DFT results

crystal  space group  system  theory  remark  largest atomic spin magnetic moment [Bohr magnetons]
monoclinic Cd1 Mn1 Te2  Cm, monoclinic  uniaxial [100] strain of +3%, laterally clamped  PBE+U  -  4.537
cubic F6 K1 Mn2 Rb1  Fm-3m, cubic  biaxially strained by +2.25% in the (001) plane, cell otherwise fixed  PBEsol  -  4.865
orthorhombic F7 K1 V2  Cmmm, orthorhombic  -  PBE+U  -  1.910
trigonal Ag2 Al1 As1 Co2  P3m1, trigonal  -  rSCAN  doubtful  1.412